DFT results

| Compound | Symmetry | System | Theory | Remark | Result |
|---|---|---|---|---|---|
| ordered Al₀.₂₅In₀.₇₅P | P4̄3m | - | r2SCAN | doubtful: it includes the strain energy of another functional's geometry | enthalpy of mixing ΔH_mix from the F4̄3m end members AlP and InP 9.034 meV/atom |
| ordered Sn₀.₅Si₀.₅O₂ | Cmmm | In incorporated on the Sn sublattice, 1/8 substitution | PBEsol | - | theoretical largest spacing between adjacent energy levels near the Fermi level 2.141 eV; theoretical E_gap (HOMO-LUMO) 0.000 eV |